stishovite (SiO$_2$), +3% uniaxial deformation along [100] | GGA-PBEsol | E$_{strained}$ − E$_{unstrained}$: 6.540 meV per atom | uniaxial stress σ (positive in tension): 9.227 GPa
rhombohedral ScRuFe$_2$O$_6$ (R3), strained +0.75% in shear between [0001] and [11$\bar{2}$0] | SevenNet-l3i5 (machine-learned potential) | E$_{strained}$ − E$_{unstrained}$: 0.094 meV per atom | stress in shear: 0.349 GPa
hexagonal Ag$_3$Sb (P$\bar{6}$m2), +2% (0001) biaxial strain, out-of-plane dimension fixed | AM05 | E$_{strained}$ − E$_{unstrained}$: 8.493 meV per atom | average in-plane stress (tensile positive): 3.390 GPa
monoclinic Mg$_2$Zn$_3$O$_5$ (Cm), +0.5% uniaxial deformation along [100] | SevenNet-l3i5 (machine-learned potential) | E$_{strained}$ − E$_{unstrained}$: 0.148 meV per atom | uniaxial stress σ (positive in tension): 0.770 GPa
tetragonal Sr$_2$PbTiO$_6$ (P4mm), strained +4.5% in shear between [110] and [001] | PET-OMat-S (machine-learned potential) | E$_{strained}$ − E$_{unstrained}$: 2.729 meV per atom | stress in shear: 1.422 GPa
trigonal MgZn$_3$O$_4$ (P3m1), biaxial ε$_∥$ = -1.5%, (10$\bar{1}$0) plane | MACE-MPA-0+D3(BJ) (machine-learned potential) | E$_{strained}$ − E$_{unstrained}$: 2.953 meV per atom | average in-plane stress (tensile positive): -2.581 GPa
tetragonal Co$_2$Ni$_3$Cu$_3$ (P4mm), +2% (110) biaxial strain, out-of-plane dimension fixed | EAM (force field) | E$_{strained}$ − E$_{unstrained}$: 8.391 meV per atom | average in-plane stress (tensile positive): 5.622 GPa
orthorhombic MgHgZnTe$_3$ (Imm2), -2% uniaxial deformation along [010] | GGA-PBEsol | E$_{strained}$ − E$_{unstrained}$: 1.899 meV per atom | uniaxial stress σ (positive in tension): -0.926 GPa | direction-averaged hole mass m$_h$ (harmonic mean): 0.165 m₀
hexagonal CoNi$_4$Cu$_5$ (P$\bar{6}$m2), biaxial ε$_∥$ = -2.25%, (0001) plane | EAM (force field) | E$_{strained}$ − E$_{unstrained}$: 13.26 meV per atom | average in-plane stress (tensile positive): -8.823 GPa
tetragonal Cs$_2$LiInCl$_6$ (P4/mmm), biaxial ε$_∥$ = -1.6%, (001) plane | MACE-MPA-0 (machine-learned potential) (remark: doubtful: it relaxed to a cell whose proportions differ from the given one's by over 8%) | E$_{strained}$ − E$_{unstrained}$: 2.160 meV per atom | average in-plane stress (tensile positive): -0.693 GPa
hexagonal ZrBeSi (P6$_3$/mmc), biaxial ε$_∥$ = -1%, (11$\bar{2}$0) plane | LDA | E$_{strained}$ − E$_{unstrained}$: 3.013 meV per atom | average in-plane stress (tensile positive): -3.566 GPa
rocksalt HfN (Fm$\bar{3}$m), under uniaxial strain of -3% in the [001] direction, other dimensions fixed | SevenNet-0 (machine-learned potential) | E$_{strained}$ − E$_{unstrained}$: 18.38 meV per atom | uniaxial stress σ (positive in tension): -18.43 GPa